Simulation summary

We ran r2SCAN ΔSCF on r2SCAN+rVV10 geometries on a surface Ru atom (bonded to 6 Al and 4 Ru, and to 2 C and Co of the adsorbate; 0.3 Å above the adsorbate-free surface's top heavy atom; one of 2 alike) beside intact adsorbed CoCp2 on clean RuAl(110) (coverage 1.00 per nm²) (remark: its lab check passed, but had no case like this; partly dissociated, with a bond stretched by over 18%; at best metastable, as a reacted form is lower) and found that its XPS chemical shift of Ru 3d5/2 from the substrate component is 0.45 eV, its initial-state contribution to the Ru 3d5/2 core-level shift relative to the substrate peak is 0.46 eV and its final-state component of the Ru 3d5/2 CLS (referenced to the substrate line) is -0.01 eV.